Computed values

DFT-PBEsol run on Cs2BaI4 [C2/m], (010) surface, 12.7 Å film finished: valence band maximum below the vacuum level = 5.4 eV
DFT-r2SCAN run on In3P2As [#186], (10-10) surface, film thickness 10.9 Å finished: γ_surf = 0.6 J/m2
HSE12 run on Pb4SnSe5 [C2/m], (100) surface, 6.2 Å film (remark: doubtful: it includes the strain energy of another functional's geometry) finished: γ_surf = 0.4 J/m2
DFT-r2SCAN run on Cu4Zn3Al2 [P-3m1], (10-10) surface, 3.6 Å film finished: avg. NN distance r_NN = 2.449 angstrom, film thickness (nucleus to nucleus) = 2.345 angstrom, minimum atomic pair distance r_min = 2.369 angstrom